DFT results

We ran DFT-HSE06 on a (001)-oriented surface of BaNiGe (Cmce, orthorhombic) (11.6 Å film) and found that its calculated band gap is 0.00 eV.
We ran DFT-r2SCAN on a (100)-oriented surface of PtPdZn4 (C2/m, monoclinic) (12.2 Å film) and found that its mean distance to the nearest neighbour is 2.632 Å, its distance between the film's outermost nuclei is 10.67 Å and its shortest distance between two atoms is 2.604 Å.
We ran DFT-r2SCAN on TiV2Mo (F-43m) and found that its density of states within about 0.2 eV of the Fermi level is 1.720 states/eV per atom and its mean Fermi velocity is 3.653 10⁵ m/s.
When Hf2ZrN4 (Cmcm) is calculated with DFT-PBEsol, the bulk modulus is 251 GPa.
We ran vdW-DF on a Zn substitutional on Cu in Cu2HgSiS2Te2 (C2, monoclinic) (1 in 8) (remark: doubtful: it includes the strain energy of another functional's geometry) and found that its substitution energy is -0.09 eV.
We ran PBEsol+DMFT on Ti5CrN6 (C2/m, monoclinic) (remark: not the ground state) and found that its largest lasting moment of a d shell in the paramagnet is 1.107 μB and its largest instantaneous moment of a d shell is 2.033 μB.
We ran rMS-RPBEl on CaAu3Sn3 (P2_1/m, monoclinic) (remark: doubtful: it includes the strain energy of another functional's geometry) and found that its formation energy is -0.41 eV per atom.
When the (100) surface of RbLiWO4 (I-4) (11.5 Å film) is calculated with DFT-PBEsol, the electron affinity is 2.13 eV.
When a (010)-oriented surface of SrMgZn2F8 (Cmmm, orthorhombic) (7.0 Å film) is calculated with r²SCAN+D3(BJ)+SOC, the surface energy is 0.54 J/m².
We ran DFT-PBEsol on the (010) surface of ZrPd2Si2 (Cmc21) (11.2 Å film) and found that its work function is 4.41 eV.
We ran DFT-HSE06 on Zn2CdO3 (Cmc2_1, orthorhombic) and found that its energy of mixing from ZnO and CdO in the P63mc structure is 2.487 meV/atom.
We ran DFT-HSE06 on SrYAuS3 (P2_1/m, monoclinic) and found that its density is 5.527 g/cm³, its mean distance to the nearest neighbour is 2.675 Å, its lattice constant a is 8.153 Å, its lattice constant b is 3.999 Å, its lattice constant c is 8.928 Å and its β of the conventional cell is 104.2 °.
We ran AM05 on the (11-20) surface of BaCa6 (R-3) (8.2 Å film) and found that its calculated band gap is 0.00 eV.
We ran DFT-HSE06 on Zr2FeSi2 (C2/m, monoclinic) (remark: doubtful: it includes the strain energy of another functional's geometry) and found that its formation energy is -0.67 eV per atom.
When Ba5V5O14 (P-3m1, trigonal) is calculated with DFT-PBEsol, the density of states within about 0.4 eV of the Fermi level is 0.389 states/eV per atom, the spin polarisation near the Fermi level is 51.00 % and the largest spin moment on one atom is 1.379 μB.
We ran DFT (LDA) on a neutral missing Mn atom in Cs2TlMnCl6 (Fm-3m, cubic) (40-atom cell) and found that its density of states within about 0.4 eV of the Fermi level is 0.071 states/eV per atom, its spin polarisation near the Fermi level is 51.55 %, its net spin moment of the cell is 14.94 μB and its largest spin moment on one atom is 4.620 μB.
We ran DFT-r2SCAN on a slab model of the (100) surface of CaPd4In2 (about 12 Å thick (on the ordered crystal's own axes), with Ba for the outermost Ca) and found that its work function is 3.37 eV.
When a (001)-oriented surface of ZrCoSi (Pnma, orthorhombic) (17.6 Å film) is calculated with DFT-HSE06, the density of states within about 0.2 eV of the Fermi level is 0.507 states/eV per atom.
When a Ga substitutional on Ge (next to 4 Si) in Sn3Ge2Si7 (Cm, monoclinic) (1 in 6) is calculated with HISS, the density of states within about 0.4 eV of the Fermi level is 0.050 states/eV per atom.
When zirconium triselenide (P2_1/m, monoclinic) is calculated with DFT-HSE06, the calculated widest gap near the Fermi level is 1.055 eV and the calculated gap between filled and empty levels is 1.055 eV. In experiments on it, the optical gap is 1.25 eV (ZrSe3 type).
We ran DFT-PBEsol on ScInSe2 (R3m) and found that its density of states within about 0.4 eV of the Fermi level is 0.153 states/eV per atom.
We ran rMS-RPBEl on a sheet of MgTe (R-3m) (1 layer) and found that its electron affinity is 2.64 eV.
We ran DFT-HSE06 on a (110)-oriented surface of RhCo (I4_1/amd, tetragonal) (5.1 Å film) and found that its density of states within about 0.2 eV of the Fermi level is 0.282 states/eV per atom and its largest spin moment on one atom is 2.408 μB.
We ran DFT-r2SCAN on Pd8AuSn2 (C2/m) and found that its shortest distance between two atoms is 2.639 Å.